First-principles data

When an O atom (of a hydroxyl; neighbours Zn at 2.05 Å (which has 4 O), In at 2.16 Å (6 O), In at 2.57 Å (6 O); H at 0.968 Å; 0.97 Å from the defect) at interstitial H (charge +1; as a hydroxyl; nearest metals Zn at 2.4 Å, In at 2.6 Å, In at 2.7 Å, Ga at 2.9 Å and In at 3.4 Å) in InGaZnO4 in a low-density amorphous state at 5.53 g/cm³ is calculated with HSE06 ΔSCF on r²SCAN geometries (remark: a learned potential made the glass; includes a lasting rearrangement of the glass; without the cell's charged background, about 0.2 eV higher per unit of positive charge), the core-level O 1s binding-energy shift (relative to its element's mean in the defect-free film) is 1.07 eV.
When an isolated [110] nanowire with a diameter of 1.02 nm, made of copper (Fm-3m) (18 atoms per repeat) is calculated with RPBE on rescaled r²SCAN geometries (remark: not checked against measurements), the excess energy over the bulk crystal (0 K) is 0.372 eV/atom and the excess energy per nominal surface area (0 K) is 1.26 J/m².
We ran a collision-limit estimate on PBE0-D3(BJ) on the gas-phase reaction SiH3Br → SiH2Br + H (remark: not checked against measurements) and found that its log10 of an upper bound on the high-pressure rate constant in s⁻¹ (200 °C) is -22.5, its log10 of an upper bound on the high-pressure rate constant in s⁻¹ (300 °C) is -15.6 and its log10 of an upper bound on the high-pressure rate constant in s⁻¹ (400 °C) is -10.7.
We ran scalar-relativistic ωB97M-V on a pair of neutral Sc and Ti atoms in vacuum (lowest electronic state found, relative to the separate atoms) (remark: not checked against measurements) and found that its interaction energy (0.5 Å apart) is 922.4 eV, its interaction energy (0.6 Å apart) is 538.8 eV, its interaction energy (0.7 Å apart) is 306.6 eV, its interaction energy (0.8 Å apart) is 179.0 eV, its interaction energy (0.9 Å apart) is 113.0 eV and its interaction energy (1 Å apart) is 72.58 eV.
We ran HSE06-D3(BJ)//r²SCAN+rVV10 with a CCSD(T) cluster correction on the etch step (*Si)2(*SiH)Si(NH2) + HF(g) → (*Si)2(*SiH)SiF + NH3(g) (HF replacing NH2) on Si(100)-(2×1) saturated with coadsorbed NH2 and H (one of each per dimer, NH2 in a same-side arrangement along the row) (1.18 nm² cell) (remark: r2SCAN+rVV10 missed its lab check on barriers) and found that its activation barrier (from the adsorbed state) is 0.51 eV, its transition-state energy (relative to the separated reactants) is -0.14 eV and its reverse barrier (from the adsorbed products) is 0.99 eV.
We ran r²SCAN+rVV10 on the reaction SiH4(g) → SiH3* + H* (dissociative adsorption; SiH3 goes to the Sn atom and H to the Ge atom) at the two atoms of one dimer (bare Ge and bare Sn) on clean Ge(001) 2×1 (2.56 nm² cell) (remark: the saddle covers only part of the step) and found that its zero-point correction to the activation barrier (from the adsorbed state) is -0.04 eV and its zero-point correction to the transition-state energy (relative to the separated reactants) is -0.01 eV.
When [TaOF5]2- (solvent: water) (octahedral, singlet) is calculated with B3LYP-D4/C-PCM with no outer waters, the highest harmonic wavenumber is 844 cm-1.
We ran ωB97M-V/C-PCM//B3LYP-D4 on Si-F bond breaking in Si(OH)2F-F (etch species: OH⁻, solvent: water) (3 further explicit waters, etchant at 1 mol/L, associative path) (remark: this method missed its lab check) and found that its Gibbs energy barrier at 25 °C (largest rise from the reactants or any minimum reached first) is 51.4 kJ/mol and its log10 of the Eyring rate per bond in s⁻¹ (25 °C, 1 mol/L of etchant) is 3.8.
We ran HSE06 on r²SCAN geometries on an O atom (bonded to 3 In; 3.50 Å from the defect) at an O vacancy (charge +2; the missing O was bonded to 2 In and 1 Zn; nearest metals In at 1.9 Å, Zn at 2.0 Å, In at 2.2 Å, In at 3.0 Å and In at 3.2 Å) in amorphous In-Zn oxide (In:Zn = 5:1) (remark: such values missed their lab check; a learned potential made the glass; the structure isn't a minimum in HSE06) and found that its quadrupole coupling C_Q of ¹⁷O is 5.25 MHz.
When the reaction CH3CHCHC(CH3)O* → CH3CCHC(CH3)O* + H* on Al-terminated RuAl(100) is calculated with optB88-vdW//rev-vdW-DF2 (remark: not checked against measurements), the reaction energy (each species adsorbed separately) is 0.85 eV.
We ran ωB97X-D3(BJ) on the reactant complex of the gas-phase oxidative addition Ir(MeCp) + CH3OH → IrH(CH3O)(MeCp) (triplet) and found that its entropy at 298 K and 1 bar relative to the separated reactants is -160.6 J/(mol K), its total Hirshfeld charge on the first reactant's atoms is -0.22 e and its net spin population on the first reactant's atoms is 1.93.
We ran r²SCAN-D4//PBE0-D3(BJ) on the gas-phase reaction SbH2(OiPr) → SbH3 + Me2CO (remark: not checked against measurements) and found that its reaction enthalpy at 298 K is 46.6 kJ/mol.
When Mg on Hf's site next to interstitial H in HfZrO4 (Pc) (an ordered alloy, in its lowest form at each charge) is calculated with HSE06 (remark: the pair may not be bound; not checked against measurements), the lowest principal value of the elastic dipole (positive if it expands the crystal) (charge -3, Fermi level at the valence band top) is -0.6 eV, the middle principal value of the elastic dipole (positive if it expands the crystal) (charge -3, Fermi level at the valence band top) is 12.1 eV and the highest principal value of the elastic dipole (positive if it expands the crystal) (charge -3, Fermi level at the valence band top) is 15.1 eV.
We ran ωB97M-V//ωB97X-D3(BJ) on gaseous Cu(NEt2) (name: (diethylamido)copper) and found that its Cu 4s share of the extra electron's orbital in the relaxed anion is 66 %, its N 2p share of the extra electron's orbital in the relaxed anion is 8 %, its Cu 3d share of the extra electron's orbital in the relaxed anion is 4 %, its share of the extra electron's orbital in the relaxed anion that lies outside the free atoms' occupied shells is 16 % and its root-mean-square radius of the extra electron's orbital in the relaxed anion is 2.4 Å.
We ran ωB97M-V//ωB97X-D3(BJ) on the dissociative (e,2e) reaction of gas-phase SiClBr2 leading to neutral SiBr2 and the Cl⁺ ion (remark: not checked against measurements) and found that its thermochemical threshold energy at 0 K is 15.74 eV.
When a 5-layer stack of WS2 in AbA BcB CbC AcA CbC stacking (sites lettered from the bottom, anions in capitals) is calculated with r²SCAN+rVV10 (remark: not checked against measurements), the interlayer binding energy (per interface) is 22.42 meV/Å², the electrostatic potential step (vacuum above minus below) is -53.0 mV and the out-of-plane 2D polarization (positive upward) is -0.469 pC/m.